{"compound": "L12 TiAl3", "space_group": "Pm-3m", "method": "GGA-PBEsol", "density of states within about 0.2 eV of the Fermi level [states/eV per atom]": 0.583, "shear modulus (Hill average) [GPa]": 74.34, "Young's modulus (Hill average) [GPa]": 182.8, "elastic constant C11 [GPa]": 196.7, "elastic constant C12 [GPa]": 70.78, "elastic constant C44 [GPa]": 83.08, "measured": "TiAl3 (tI8, I4/mmm): shear modulus 93 GPa (polycrystal, average of single-crystal constants); TiAl3 (I4/mmm): Young's modulus 215 GPa"}